| Formula | Symmetry | Method | Electron effective mass m* [m_e] |
|---|---|---|---|
| KLaVS₄ | P1̄, triclinic | r2SCAN+rVV10 | 3.80 |
| Sr3SbBO3 | P63/mmc | DFT-r2SCAN | 0.86 |
| SrCuAs₂O₇ | P2₁/c, monoclinic | DFT-r2SCAN | 36.00 |
| Ba3MnFe2O8 | P-3m1 | r2SCAN+U | 3.00 |
| Ag₂HgSiTe₄ | I4̄2m, tetragonal | r2SCAN+rVV10 | 0.06 |
| K₃CeSb₂O₆ | P3̄m1, trigonal | r2SCAN+U | 1.10 |
| C₁₉H₁₆N₂O₂S | P1̄, triclinic | r2SCAN+rVV10 | 42.00 |
| Y14Ge4O29F5 | P1 | DFT-r2SCAN | 6.20 |